Calculated properties

| Compound | System | Method | Remark | Result |
|---|---|---|---|---|
| SiMe3(NEt2) adsorbed on dried amorphous SiO2, with strained, exposed Si and 1.4 free OH per nm² | molecularly adsorbed at 0.69 per nm² | r2SCAN+rVV10 | this method missed its lab check; one small patch, and a learned potential made the glass; the surface is metastable, as it has a lower form | adsorption energy (negative if bound) -1.68 eV |
| InGaZnO4 in the amorphous state | O atom (bonded to 1 Ga and 2 Zn; 3.20 Å from the defect) at an O vacancy (charge 0; the missing O was bonded to 2 Ga and 2 Zn; nearest metals Ga at 1.4 Å, Zn at 1.6 Å, Zn at 2.3 Å, Ga at 2.4 Å and Zn at 3.5 Å) | r²SCAN | not checked against measurements; a learned potential made the glass; with the core hole its sign may differ | O 1s binding energy shift in the initial-state approximation, relative to the O mean in the pristine film 0.07 eV; initial-state ΔBE(O 1s) vs. the same atom without the defect -0.07 eV |
| Si2N2O in the amorphous state | reaction Si-N + H2O → Si-OH + H-N of one molecule with one Si-N bond, one representative 1.75 Å bond, attacked Si coordinated by 1 O and 3 N, leaving N by 3 Si at 87° and 134° to that bond | transition-state theory on r2SCAN+rVV10 | not checked against measurements; a learned potential made the glass; other bonds change too; may be several orders of magnitude too high; the attacked bond doesn't fully break; no tunnelling or back reaction | log10 of the reaction rate per bond in s⁻¹ at 25 °C, in equilibrium with the gas at 1 bar -36.7 |
| body-centered cubic Mo0.667Re0.333 random alloy midway through 1/2[1-11] slip on the (110) plane | in the absence of segregation | r²SCAN | rough | dilation normal to the fault plane 0.14 Å |
| reaction MoH2Cp2* + H* → MoHCp2* + H2* on Mo(110) precovered with 11.4 H per nm² | in-plane cell area 1.75 nm² | harmonic transition-state theory on RPBE//rev-vdW-DF2 | an adsorbed state may be short-lived; the barrier may be far too high, as the path may not begin at the reactant's lowest pose; may be too fast, as any rise to the separated fragments isn't counted | log10 of the site-normalized forward rate constant in s⁻¹ at unit coverages, 200 °C -16.8; log10 of the site-normalized forward rate constant in s⁻¹ at unit coverages, 300 °C -11.4; log10 of the site-normalized forward rate constant in s⁻¹ at unit coverages, 400 °C -7.6 |
| reaction Ni(tmeda)* + O* → Ni(CH3N(CH3)CH2CHN(CH3)CH3)* + OH* on Ni(111) | tmeda: tetramethylethylenediamine | r2SCAN+rVV10//rev-vdW-DF2 | this method puts whole depositions too far uphill | ΔE of reaction with adsorbates at infinite separation 0.69 eV |
| gas-phase dissociative ionization e⁻ + CH2NMe2 → MeN=CH2⁺ + CH3 + 2 e⁻ | parent molecule: dimethylaminomethyl radical | r2SCAN-D4//ωB97X-D3(BJ) | not checked against measurements | minimum energy thermochemically required for the reaction at 0 K 9.58 eV |
| the reaction Al(CH3)ClF* → Al(CH3)F* + Cl* on Al-terminated γ-TiAl(110) | - | optB88-vdW//rev-vdW-DF2 | the same calculation in rev-vdW-DF2 missed its lab check | activation barrier relative to the adsorbed reactant 0.26 eV; energy of the activated complex relative to the reactant in the gas phase -1.56 eV |
| the first intermediate in the aqueous cleavage of the Si-O bond of Si(OSiH3)F2-OSiH3 (a cluster model of SiO2) by water (helped by ethylenediamine) | 3 further explicit waters, etchant at 1 mol/L, associative path; at this point: adduct | ωB97M-V/SMD//B3LYP-D4 | - | Si(central)–O(leaving) Wiberg index 0.70; charge of the central Si in Knizia's intrinsic atomic orbital scheme 1.97 e; IAO charge q(O) of the leaving atom -1.02 e |
| O impurity in the (111) Σ7 twist grain boundary of FCC Cu | A = 1.16 nm² per solute | r²SCAN | not checked against measurements | free surface segregation energy E_seg (bulk Cu interstitial reference, most stable site on either fracture surface, exothermic negative) -1.88 eV |
| sphalerite TeZn | Na in an interstitial position | r2SCAN+rVV10 with HSE06 band edges + a hydrogenic model with r2SCAN's band mass | a lower state may be missing; spin-orbit coupling matters here, and is left out | donor level (+/0) above E_v 2.31 eV; donor level (+/0) below E_c 0.02 eV |
| wurtzite-type Al0.83Sc0.17N with gallium substituted on 33.3% of the cation sites | relaxed lattice parameters and positions (zero stress), one Al24Ga16Sc8N48 SQS, no configurational averaging | HSE06 | not checked against measurements | cell length a 3.202 Å; c-axis lattice constant 5.091 Å |